First-principles data

PBEsol predicts that hexagonal Sc$_4$InGaN$_2$ [P$\bar{6}$m2] has a wavenumber of the lowest-lying optical phonon at the Brillouin zone centre (negative if imaginary) of 71.58 cm-1, a phonon resistivity ρ$_{ph}$ perpendicular to c at T = 300 K of 22.93 micro-ohm cm, a λ$_e$-ph of 0.643 and an electron MFP at 300 K of 4.672 nm.
HSE06 gives orthorhombic TiNb$_5$ [Cmmm] a wavenumber of the lowest-lying optical phonon at the Brillouin zone centre (negative if imaginary) of 41.39 cm-1.